With HISS, we obtain for the O<sub>i</sub> defect in ferroelectric orthorhombic hafnium oxide (μ<sub>tot</sub>(q = +1) = 1 μB, μ<sub>tot</sub>(q = 0) = 0 μB) (remark: one charge is never the lowest (negative U); such values missed their lab check) a vertical emission energy for radiative capture of an electron by the defect in charge state +1 of 4.23 eV and a vertical absorption energy for exciting a valence band electron to the defect at charge +1 of 2.74 eV. With transition-state theory on rev-vdW-DF2//r2SCAN+rVV10, we obtain for the reaction (O)2Zr(C5H5)(NMe2)* + H2O → (O)2Zr(C5H5)(OH)* + HNMe2 (co-reactant's ligand exchange; following O-H* + ZrCp(NMe2)3 → O-Zr(C5H5)(NMe2)2* + HNMe2 and then O-H* + O-Zr(C5H5)(NMe2)2* → (O)2Zr(C5H5)(NMe2)* + HNMe2; the grafted Zr is bonded to two O of the surface) on a-SiO<sub>2</sub> slab with a surface OH concentration of 4.1 per nm² (periodic cell with a 1.45 nm² cross section) (remark: r2SCAN+rVV10 missed its lab check on barriers; a higher saddle may lie on the way; one patch of a glass that a learned potential made; the reference surface relaxed to a lower form) a log10 of the reaction rate per free site (s⁻¹) from the gas phase at 1 Torr and 100 °C of 2.6, a log10 of the reaction rate per free site (s⁻¹) from the gas phase at 1 Torr and 200 °C of 2.4, a log10 of the reaction rate per free site (s⁻¹) from the gas phase at 1 Torr and 300 °C of 2.3, a log10 of the reaction rate per free site (s⁻¹) from the gas phase at 1 Torr and 400 °C of 2.3, a log10 k for the surface reaction of the adsorbed reactant (k in s⁻¹, 100 °C) of 3.5 and a log10 k for the surface reaction of the adsorbed reactant (k in s⁻¹, 200 °C) of 5.0. With hybrid DFT (HSE06), we obtain for the (Zn<sub>Si</sub>–Co<sub>i</sub>) defect complex in Si (silicon) (μ<sub>tot</sub>(q = 0) = 1 μB, μ<sub>tot</sub>(q = -1) = 2 μB) (remark: the spin is unsure) a trap level E<sub>t</sub> − E<sub>v</sub> (0/−1) of 0.38 eV and a trap depth E<sub>c</sub> − E<sub>t</sub> (0/−1) of 0.76 eV. With PBEsol on HSE06 geometries, we obtain for Hf on Al's site next to a vacancy of Al in alpha-Al2O3 (R-3c) (charge +2, spin 2, about C1 symmetry) (remark: the ground state is unsure) a combined contribution of all aluminum atoms to the net spin magnetisation of -0.03 electrons, a combined contribution of all hafnium atoms to the net spin magnetisation of 0.00 electrons and a combined contribution of all oxygen atoms to the net spin magnetisation of 4.03 electrons.